We ran transition-state theory on rev-vdW-DF2//r2SCAN+rVV10 on the reaction H2S(g) → SH* + H* (dissociative adsorption) at two atoms of one trimer (bare As and bare As) on (2×2) reconstruction of clean InAs(111)B (A = 1.92 nm² per surface cell) (remark: r2SCAN+rVV10 missed its lab check on barriers) and found that its common logarithm of the barrier-crossing frequency per free site, in s⁻¹, from the gas at 1 Torr and 400 °C is -6.8, its common logarithm of the barrier-crossing frequency per free site, in s⁻¹, from the gas at 1 Torr and 550 °C is -5.0 and its common logarithm of the barrier-crossing frequency per free site, in s⁻¹, from the gas at 1 Torr and 700 °C is -3.7.
When the first-order saddle point for formation of MoO2Cl and HCl from MoO2Cl2 and atomic H via gas-phase abstraction (doublet PES) is calculated with ωB97X-D3(BJ), the abs(ν_imag) is 348 cm⁻¹, the additional inter-reactant Mo–H bond distance is 2.10 Å, the Mayer bond order of the additional Mo–H bond between the two reactants is 0.32, the sum of Hirshfeld atomic charges Σq over the fragment from reactant 1 is -0.08 e and the excess of spin-up over spin-down electrons on the first reactant's atoms is 0.42.